Simulation summary

| crystal | case | method | remark | result |
|---|---|---|---|---|
| CoSi2(111) without adsorbates, its outer trilayer consisting of one Co plane between two Si planes | Cl atom (in Cl3Hf; bonded to Hf, and to Si of the surface; one of 2 alike) of reacted HfCl4 (split into Cl3Hf (on Co and Si) and Cl (on Co and Si)), θ = 0.91 nm⁻² | r²SCAN ΔSCF on r²SCAN+rVV10 geometries | its lab check passed, but had no case like this; other products may be lower | binding energy E_b of the chlorine 2p3/2 level with respect to the Fermi energy after calibration to one experimental line 198.77 eV |
| α-cristobalite SiO2(101) with 4.9 single silanols per nm² | Cl atom (in Cl3H2Hf2O3; bonded to Hf; accepting an H bond from O; one of 3 alike) of the adsorbed product of the step Hf-O-H* + HfCl4 → Hf-O-HfCl3* + HCl (earlier: HfCl4 binds at O-H and loses Cl as HCl, then H2O replaces the grafted group's Cl with OH, releasing HCl (three times)), coverage 0.61 per nm² | r²SCAN ΔSCF on r²SCAN+rVV10 geometries | its lab check passed, but had no case like this; the product may have lower forms | chlorine 2p3/2 ionisation energy referred to the adsorbate-free surface's vacuum level after calibration against a single measured line 204.70 eV |